Simulation summary

RPBE predicts that Ti at the coincidence interface of Ru(0001) with bcc Ta(110) (one solute atom per 0.76 nm², matched at 6:5 surface cells, rotated by 19.5°, Ta strained by 0.2% and -1.8%) (remark: the same calculation in r2SCAN missed its lab check; an idealized interface, with no sites tried inside the Ta; the conductor would break within itself first) has a Rice-Wang change in cleavage work per impurity atom (negative when embrittling), impurity left on the Ta side of the cleaved interface of 1.67 eV.
r2SCAN meta-GGA predicts that an In atom (bonded to 6 O; 3.57 Å from the defect) at an O vacancy (charge +2; the missing O was bonded to 3 In and 1 Ga; nearest metals Ga at 2.1 Å, In at 2.5 Å, In at 2.5 Å, In at 2.7 Å and In at 3.3 Å) in amorphous phase of In-Ga-Zn-O with 3:1:1 cation stoichiometry (remark: not checked against measurements; a learned potential made the glass; without the cell's charged background, about 0.2 eV higher per unit of positive charge; with the core hole its sign may differ) has an initial-state In 1s binding energy relative to the average for indium in the defect-free film of 0.04 eV and an In 1s binding energy shift in the initial-state approximation, relative to the same atom without the defect of 0.07 eV.
rev-vdW-DF2//r2SCAN+rVV10 gives the removal of one surface atom as CuBr(g) on initially bare Cu(111), after adsorbing 13.7 Br per nm² (0.66 nm² cell) (remark: not checked against measurements; a rebuilt layer, which a real surface needn't reach; an upper bound) an energy of removal at the most favourable site found, using surface ligands where any are needed of 2.77 eV.
r2SCAN-D4//ωB97X-D3(BJ) gives gaseous Fe(PF3)3⁻ (quartet, anion of: tris(trifluorophosphine)iron) (remark: a ground state's spin is unsure) an electronic energy of the doublet relative to the quartet of 0.05 eV.
rev-vdW-DF2 gives an ordered monolayer of the phosphonic acid C18H39O3P (R-PO(OH)2 → RPO3H* + H*, R = octadecyl, H* on a surface anion) on bare rutile SnO2(110) (4.66 molecules per nm², 2 per cell) (remark: this kind of calculation missed its lab check; sensitive to the slab's thickness; such tilts were far too large; not every molecule is bonded to the surface; protons moved, so the layer isn't quite the equation's product) a mean polar angle of the tail axes w.r.t. the surface normal of 37.5 deg.
rev-vdW-DF2 gives (CH3)3CN(ads) on the mixed Mo–Si termination of tetragonal MoSi2(110) a nearest-neighbour N_ads–Si_surf distance of 1.85 Å, a nearest-neighbour N_ads–Mo_surf distance of 2.48 Å, an adsorbate C–C bond length of 1.53 Å and a C-N bond length of the adsorbed species of 1.50 Å.
transition-state theory on PBE0-D3(BJ) gives the gas-phase reaction ZrH4 + H2S → ZrH3(SH) + H2 (remark: not checked against measurements; the reactants first form a complex; the barrier from the reactants' complex may be much higher; at the collision or kT/h limit) a log10 k_eff (s⁻¹) per molecule at 100 Pa co-reactant pressure and 200 °C of 6.9, a log10 k_eff (s⁻¹) per molecule at 100 Pa co-reactant pressure and 300 °C of 6.8 and a log10 k_eff (s⁻¹) per molecule at 100 Pa co-reactant pressure and 400 °C of 6.8.
harmonic transition-state theory on rev-vdW-DF2 gives the reaction H2O* → OH* + H* on Mo(110) precovered with 2.7 CH2CHCH2 per nm² (1.12 nm² cell) (remark: this method missed its lab check on clean surfaces' barriers) a log10(kf/s⁻¹) at 200 °C of 10.4, a log10(kf/s⁻¹) at 300 °C of 10.8, a log10(kf/s⁻¹) at 400 °C of 11.0 and a log10(k_rev/s⁻¹) at 300 °C, per site at unit coverages of -1.2.
B3LYP-D4/C-PCM predicts that the first transition state in the aqueous cleavage of the Ge-O bond of Ge(OH)3-OGe(OH)3 (a cluster model of GeO2) by HF2⁻ with NH4⁺ (3 further explicit waters, etchant at 1 mol/L, its parts already together, associative path; at this point: Ge-F forms) has a Ge-O bond distance (bond to the leaving group) of 1.766 Å, an absolute value of the imaginary frequency of 117 cm⁻¹, a bond-forming Ge–F distance of 2.402 Å and an attack angle relative to the bond to the leaving group of 82 deg.
transition-state theory on ωB97M-V//r2SCAN+rVV10 with a CCSD(T) cluster correction predicts that the reaction N-H* + SiH2Cl2 → N-SiH2Cl* + HCl (first ligand exchange) on β-Si3N4(0001) with mixed NH2 (6.0 per nm²) and NH (6.0 per nm²) termination (1.50 nm² cell) (remark: r2SCAN+rVV10 missed its lab check on barriers; the products lie above the transition state; the saddle may be that of another motion) has a log10 k (s⁻¹) for barrier crossing from the adsorbed state, 300 °C of 9.6 and a log10 k (s⁻¹) for barrier crossing from the adsorbed state, 400 °C of 10.0.
RPBE predicts that CH2 adsorbed on bare Rh(111) (coverage 1.01 per nm², intact) (remark: the same calculation in r2SCAN+rVV10 missed its lab check; at best metastable, as a reacted form is lower in r2SCAN+rVV10) has an adsorption energy E_ads (negative = exothermic) of -3.81 eV.
ωB97X-D3(BJ) predicts that the transition state of the gas-phase ligand exchange TiCpCl3 + Al(CH3)3 → Ti(CH3)CpCl2 + Al(CH3)2Cl (singlet path, step 1 of 2) has a r_Ti–Cl (bond cleaved in the reaction) of 2.36 Å, a Mayer bond order (MBO) of the Ti–Cl bond cleaved during the reaction of 0.78, a r_Al–C (bond cleaved in the reaction) of 2.00 Å, a Mayer bond order (MBO) of the Al–C bond cleaved during the reaction of 0.87, a r_Ti–C (bond formed during the reaction) of 2.95 Å and a Mayer bond order of the new Ti–C bond made by the reaction of 0.22.
r2SCAN with half a core hole gives an O atom (neighbours Zn at 1.93 Å (which has 4 O), In at 2.04 Å (5 O), In at 2.20 Å (6 O)) in amorphous phase of In-Ga-Zn-O with 1:2:1 cation stoichiometry (defect-free, quenched sample 1, 1 eV broadening, energy scale calibrated to ZnO's measured peak) (remark: such values missed their lab check; a learned potential made the glass) an O K-edge onset energy (σ = 0.25 Mb) of 530.91 eV, a centroid energy of the O K-edge absorption spectrum between 528 and 548 eV of 538.33 eV, an E_peak (O K-edge XAS, peak 1 of 3) of 533.9 eV, an energy of the 2nd of 3 peaks in the O K-edge XANES of 538.3 eV and a position of the 3rd of 3 oxygen K-edge X-ray absorption peaks of 541.2 eV.
r2SCAN+rVV10 gives ZnO (wurtzite), Li content 16.7% and Al content 16.7% of cation sites (stress-free, one quasi-random Zn32Li8Al8O48 cell, single domain) (remark: this method missed its lab check) a piezoelectric charge coefficient (d33) of 13.3 pm/V, a piezoelectric charge coefficient (d31) of -6.1 pm/V, a piezoelectric charge coefficient (d15) of -12.4 pm/V and an effective piezoelectric coefficient d33,f of a clamped film along c of 7.28 pm/V.
ωB97M-V//PBE0-D3(BJ) predicts that the gas-phase reaction Ti(NHEt)(NMe2)3 → TiH(NMe2)3 + HN=CHMe (remark: not checked against measurements) has a reaction enthalpy change, ΔH_rxn (298 K) of 173.7 kJ/mol, a ΔrG (298 K, 1 bar) of 126 kJ/mol, a ΔrG (500 K, 1 bar) of 91 kJ/mol and a ΔrG (700 K, 1 bar) of 55 kJ/mol.
DFT (PBEsol) gives sodium substituting for gallium in ZnInGaO4 (No. 160) (ordered model, charge -2) (remark: its small supercell probably lowers the symmetry) an on-site IFC of Na (softest axis) of 6.9 eV/Å², an intermediate principal value of the onsite force-constant tensor Φii of the sodium atom of 7.9 eV/Å² and a largest eigenvalue of the on-site force-constant matrix of Na of 7.9 eV/Å².